the (10-10) Ir2B3 surface [P63/mmc] was studied in r²SCAN, where its work function equals 5.25 eV.
Within r²SCAN, Ta4MoC4 [I4/m] is found to have an elongation of the equilibrium shape of 1, a flatness of the equilibrium shape of 1.02, a share of the equilibrium shape on its main form of face of 66 %, a mean surface energy of the equilibrium shape of 2.08 J/m², a formation energy of a 5 nm particle of -0.394 eV per atom and a sphericity of the equilibrium shape of 0.81.